Computed values

At the DFT-HSE06 level, La on Hf's site in a stack of monoclinic HfO2(010) between TiN(001) electrodes with 3.7 more O per nm² (10.8 Å from the electrode's outer plane at interface 2, in the monoclinic HfO2, at a site bonded to 7 O, 9.4×10¹³ per cm²) (remark: one site in one model; a hybrid's energy for a metal is a doubtful reference; not checked against measurements) shows a formation energy at the electrode Fermi level, referenced to dhcp La and hcp Hf of 1.48 eV.